Simulation summary

Within DFT (PBE), Ta2O5 (Cmmm) is found to have an E − E(I4/mmm) of -107.3 meV atom⁻¹.
fluorite-type silica (Fm-3m) was studied in optB88-vdW (remark: doubtful: it includes the strain energy of another functional's geometry), where its E − E(I4/mmm) equals 1151 meV atom⁻¹.
Within MS2, rutile VO2 (P42/mnm) (started as rutile) (remark: doubtful: it includes the strain energy of another functional's geometry) is found to have an E − E(I4/mmm) of -35.00 meV atom⁻¹.